First-principles data

Task: estimate the rev-vdW-DF2 result for the band of the scissor of SiH2 bonded to two Si (2 modes per cell) at the reacting site before the step H* + H* → H2(g) (with one atom from each of two neighbouring top atoms that aren't dimerised (SiH-H and SiH-H); each site atom also has an outer H) on H-covered Si(001)-2×1 (2.4 nm² cell) (remark: not checked against measurements).
Answer: IIR per cell (E ⊥ surface) 24 km/mol

Q: What does r2SCAN+rVV10 give for the band of the Hf-Cl stretch of Cl bonded to Hf (one mode per cell) at the reacting site after the step HfCl4 → HfCl3* + Cl* on bare α-quartz SiO2(0001), closed by siloxane bridges (A_cell = 1.4 nm²) (remark: not checked against measurements; the product may have lower forms)?
A: The IIR per cell (E ⊥ surface) is 20 km/mol.

Task: estimate the rev-vdW-DF2 result for the band of the umbrella of CH3 bonded to N (mixed with the antisymmetric deformation of CH3 bonded to N; 4 modes per cell) at the reacting site after the step N-H* + SiMe2(NMe2)2 → N-SiMe(NMe2)2* + CH4 on β-Si3N4(0001) with 6.0 NH2 and 6.0 NH per nm² (1.5 nm² cell) (remark: not checked against measurements; the product may have lower forms).
Answer: IIR per cell (E ⊥ surface) 2.4 km/mol